DFT results

[MACE-MPA-0 (machine-learned potential)] CsCl-type FeCo: shear modulus (Hill average) = 111.7 GPa, Young's modulus (Hill average) = 285.1 GPa, elastic constant C11 = 311.9 GPa, elastic constant C12 = 162.4 GPa, elastic constant C44 = 146.2 GPa, Poisson's ratio (Hill average) = 0.276
[PET-OMat-S (machine-learned potential)] Ta2Hf3Si in P6_3/mmc: shear modulus (Hill average) = 57.54 GPa, Young's modulus (Hill average) = 150.8 GPa, elastic constant C11 = 201.4 GPa, elastic constant C12 = 78.92 GPa, elastic constant C13 = 107.6 GPa, elastic constant C33 = 210.4 GPa
[GFN1-xTB (tight binding)] In3Ga5P8 in P3m1: shear modulus (Hill average) = 33.73 GPa, Young's modulus (Hill average) = 87.39 GPa, elastic constant C11 = 116.5 GPa, elastic constant C12 = 48.31 GPa, elastic constant C13 = 40.45 GPa, elastic constant C33 = 152.3 GPa
[PBE] rock-salt NbC in Fm-3m (remark: doubtful): shear modulus (Hill average) = 208.0 GPa, elastic constant C11 = 665.3 GPa, Poisson's ratio (Hill average) = 0.220, longitudinal speed of sound in a polycrystal = 8.653 km/s, transverse speed of sound in a polycrystal = 5.185 km/s, elastic Debye temperature = 762.0 K; vs measured: shear modulus 200 GPa (cubic, 293 K), C11 620 GPa (rock salt, single crystal), Poisson's ratio 0.227, Debye temperature 637 K (NaCl type, 298 K, diffraction, X-ray Debye-Waller factors)
[PET-OMat-S (machine-learned potential)] Mg2Be2TeSe3 in R3m: shear modulus (Hill average) = 22.37 GPa, Young's modulus (Hill average) = 58.24 GPa, elastic constant C11 = 76.37 GPa, elastic constant C12 = 29.86 GPa, elastic constant C13 = 29.92 GPa, elastic constant C33 = 115.2 GPa
[MACE-MPA-0 (machine-learned potential)] CeNi4Sn in Cmmm: shear modulus (Hill average) = 51.81 GPa, Young's modulus (Hill average) = 136.9 GPa, Poisson's ratio (Hill average) = 0.321, longitudinal speed of sound in a polycrystal = 4.731 km/s, transverse speed of sound in a polycrystal = 2.429 km/s, elastic Debye temperature = 324.4 K
[PET-MAD-S 1.6 (machine-learned potential)] YAlN2 in P4/mmm: shear modulus (Hill average) = 139.4 GPa, Young's modulus (Hill average) = 330.4 GPa, elastic constant C11 = 367.7 GPa, elastic constant C12 = 66.67 GPa, elastic constant C13 = 87.52 GPa, elastic constant C33 = 356.1 GPa
[MACE-MPA-0 (machine-learned potential)] RuNbO4 in Cmmm: shear modulus (Hill average) = 58.85 GPa, Young's modulus (Hill average) = 161.0 GPa